Simulation summary

| crystal | symmetry | case | theory | remark | electronic density of states near the Fermi level (within about 0.4 eV) [states/eV per atom] | M_tot per cell [Bohr magnetons] |
|---|---|---|---|---|---|---|
| ScHfRuCo | F-43m | Ir substituting for Co, 1 in 8 | HSE06 | doubtful: the cells may be in different spin or electronic states, so their differences needn't come from the stated change | 0.346 | 3.449 |